Computed values

Crystal	Space group	Case	Theory	Remark	Result
Ir2 Rh1	#164	(0001) slab, 13.2 Å film	vdW-DF	-	electronic DOS in a window of about ±0.2 eV centered on the Fermi energy 1.413 states/eV per atom
MgPt9Al2	P4/mmm	neutral Mg-on-Pt antisite (site 2 of 4), 48-atom cell, from the pure elements	PBEsol	-	formation energy -0.79 eV
Ba1 Mg2 S3	#71	neutral missing Mg atom (VMg), 30-atom cell	r2SCAN	-	M_tot per cell 1.926 μ_B; largest single-site spin moment (m_max) 0.316 μ_B
pašavaite (Pd3Pb2Te2)	-	neutral missing Pd atom (VPd) (10-fold site), 28-atom cell	HSE06	-	electronic DOS in a window of about ±0.4 eV centered on the Fermi energy 0.248 states/eV per atom
Mg2Cd3Se3Te2	R3m	(11-20) surface, 8.8 Å film	TM	-	theoretical lowest direct bandgap 1.820 eV
Au1 Ba1 Sc1 Se3	#11	(010) slab, 4.1 Å film	PBEsol	-	ionization potential 5.27 eV
CSi3	Pmmn	-	r2SCAN+rVV10	doubtful: it includes the strain energy of another functional's geometry	formation energy per atom 0.12 eV atom⁻¹
Ga1 In8 Pt3	#221	neutral missing Pt atom (VPt), 24-atom cell	rMS-RPBEl	-	electronic DOS in a window of about ±0.4 eV centered on the Fermi energy 0.351 states/eV per atom
Ca3 Ga3 Ni1	#2	Pd at the Ni position (PdNi), 1 in 4	r2SCAN	-	electronic DOS in a window of about ±0.4 eV centered on the Fermi energy 0.603 states/eV per atom
Ga1 In1 Te3	#9	(010) slab, 6.4 Å film	SCAN+rVV10	-	ionization potential 5.50 eV
Al2 Mn1 Pt3	#123	Ga at the Pt position (GaPt) (next to 8 Al and 4 Pt), 1 in 12	r2SCAN	-	substitution energy 2.21 eV
Co1 Ru1	#156	Mn at the Co position (MnCo) (site 1 of 5), 20% Mn	TASK	-	electronic DOS in a window of about ±0.4 eV centered on the Fermi energy 0.907 states/eV per atom; spin polarization near the Fermi level -16.20 %; M_tot per cell 10.33 μ_B; largest single-site spin moment (m_max) 3.342 μ_B
CuRhF6	R-3	neutral Rh-on-Cu antisite, 32-atom cell	AM05	-	M_tot per cell 6 μ_B; largest single-site spin moment (m_max) 0.678 μ_B
Pt2 S8 Se2 Sn3	#156	-	r2SCAN+rVV10	-	theoretical largest spacing between adjacent energy levels near the Fermi level 0.625 eV; theoretical HOMO-LUMO gap 0.625 eV
ordered AlAs0.5Sb0.5	#6	neutral missing Al atom (VAl) (site 3 of 6), 24-atom cell, from the pure elements	revTPSS	doubtful: it includes the strain energy of another functional's geometry	formation energy 2.26 eV
high-pressure delta-vanadium pentoxide	-	Cl at the O position (Cl_O) (site 1 of 3), 10% Cl	PBEsol+DMFT	-	highest long-lived on-site d-electron moment in the paramagnetic (PM) phase 0.773 μ_B; largest instantaneous d-shell moment m_inst 1.617 μ_B